Calculated properties

| compound | system | method | remark | result |
|---|---|---|---|---|
| 3-hexyne adsorbed on hydroxylated monoclinic HfO2(-111), with 2.3 terminal OH and 2.3 bridging OH per nm² | molecularly adsorbed at 0.76 per nm² | r²SCAN+rVV10 | - | deformation energy of the surface 0.10 eV; deformation energy of the adsorbate 0.05 eV; interaction energy of the deformed adsorbate and surface -1.09 eV; nonlocal dispersion term of the adsorption energy -0.48 eV |
| an adatom of Y on free-standing monolayer 2H-MoS2 | - | HSE | the same atoms are lower as another defect; such sites, shapes and spins missed their lab check | Bader charge of the Y atom (charge +1) 1.77 e; net spin moment (charge 0) 1 μB; distance from the Y atom to its nearest neighbour, S (charge 0) 2.42 Å; height of the Y atom above the sheet's outer atomic plane (charge 0) 1.44 Å; Bader charge of the Y atom (charge 0) 1.73 e; net spin moment (charge -1) 0.0 μB |